We ran TM on ZnF2 [R-3m] (remark: doubtful: it includes the strain energy of another functional's geometry) and found that its E_f is -2.29 eV/atom. As measured, ZnF2 (P42/mnm) has a formation enthalpy of -2.641 eV/atom (298 K, fluorine bomb calorimetry). When PbGa2Br6 [R3, rhombohedral] is calculated with SevenNet-0+D3(BJ) (machine-learned potential), the E_f is -1.05 eV/atom. We ran vdW-DF3-opt1 on Zn2PN3 [Cmc21, orthorhombic] and found that its E_f is -0.54 eV/atom. When Mg2BN2Cl [C2/c, monoclinic] is calculated with MACE-MPA-0 (machine-learned potential), the E_f is -1.28 eV/atom. When Hf3Ba3Sb2P4 [P-1, triclinic] is calculated with DFT-r2SCAN, the E_f is -1.15 eV/atom. We ran DFT-r2SCAN on chalcopyrite ZnSnP2 [I-42d] and found that its E_f is -0.27 eV/atom. As measured, it has a formation enthalpy of -86.6 kJ/mol. We ran AM05 on TiHfN2S [I4mm, tetragonal] and found that its E_f is -1.59 eV/atom. We ran optB86b-vdW on BiSrAs [Cmcm, orthorhombic] (remark: doubtful: it includes the strain energy of another functional's geometry) and found that its E_f is -0.72 eV/atom. When InCu2Au [P4/mmm, tetragonal] is calculated with DFT-r2SCAN, the E_f is -0.07 eV/atom. We ran PET-OMAD-S (machine-learned potential) on Zn2PdPt3Y2 [P3m1, trigonal] and found that its E_f is -0.91 eV/atom. We ran DFT-r2SCAN on Sr2CaSe3 [P-3m1] and found that its E_f is -2.35 eV/atom. When Ga4In2As5Sb [P3m1] is calculated with DFT-r2SCAN, the E_f is -0.33 eV/atom. When Be3CdZn2Te6 [P3m1] is calculated with DFT-r2SCAN, the E_f is -0.45 eV/atom. We ran r2SCAN+D3(BJ) on Na2LiN9 [C2/m] and found that its E_f is -0.17 eV/atom. We ran rSCAN on RuTaHf2 [P4/mmm, tetragonal] and found that its E_f is -0.37 eV/atom. We ran DFT-PBEsol on Al2NbMo [P4/mmm, tetragonal] and found that its E_f is -0.18 eV/atom.